Calculated properties

Within r²SCAN+rVV10, a 4-atom Mo cluster on TiN(111), with a full layer of NH in the places of the next N (remark: an idealized termination; this method missed its lab check; reactions weren't searched for, so a lower one may exist) is found to have an energy of the configuration with broken surface bonds relative to the lowest-energy intact one of -3.90 eV.
Ag_2/(2×1)-O/Mo(110) (θ_O = 0.5 ML, O at 3-fold hollow sites) was studied in r²SCAN+rVV10 (remark: this method missed its lab check; reactions weren't searched for, so a lower one may exist), where its energy of the configuration with broken surface bonds relative to the lowest-energy intact one equals -0.28 eV.
Within r²SCAN+rVV10, Ni_2 cluster on monolayer MoTe₂ (remark: this method missed its lab check; reactions weren't searched for, so a lower one may exist) is found to have an energy of the configuration with broken surface bonds relative to the lowest-energy intact one of -1.11 eV.